Computed values

monoclinic HfO2 (P21/c), Ca on Hf's site next to interstitial Cu, charge -1, atom: Cu with 4 O at 1.88 to 2.37 Å, 3 Hf at 2.63 to 2.84 Å and 1 Ca at 2.68 Å, part of the defect by HSE06 ΔSCF on r2SCAN geometries (remark: such values missed their lab check, which had only other elements) -> ΔE_B(Cu 2p) relative to Cu_Hf (q = -3) 2.75 eV
cuprite (Cu2O), Na_Cu-Va_Cu complex, charge -1, atom: Cu with 2 O at 1.83 to 1.86 Å, 2.9 Å from the defect by HSE06 ΔSCF on r2SCAN geometries (remark: such values missed their lab check, which had only other elements) -> change in copper 2p binding energy from its perfect-crystal value -0.60 eV